DFT results

Q: What does DFT (LDA) give for rhombohedral ZnGaAsS in R3m?
A: The V/N is 21 Å^3/atom.